Calculated properties

When Ge substituting for Ta in trigonal tantalum disilicide in #151 (1 out of 9) is calculated with HSEsol (remark: doubtful: the average over energy may be far from the value at the Fermi level itself, and can even change the other way), the electronic density of states near the Fermi level (within about 0.4 eV) is 0.236 states/eV per atom. We ran DFT-LDA on BaO in F-43m and found that its compression modulus is 59 GPa. Measurements on BaO (Fm-3m) find a bulk modulus of 74.06 GPa (298 K, isothermal). We ran DFT (PBEsol) on a neutral Li monovacancy in tetragonal Al<sub>2</sub>CuLiSe<sub>4</sub> in #121 (supercell size: 32 atoms) (remark: doubtful) and found that its net spin magnetisation per cell is 0.308 Bohr magnetons and its largest local spin magnetic moment μ<sub>spin</sub> is 0.051 Bohr magnetons. We ran HSE06 hybrid DFT on IrRh2Co4 in Imm2 and found that its total magnetic moment per atom is 1.60 μ_B/atom.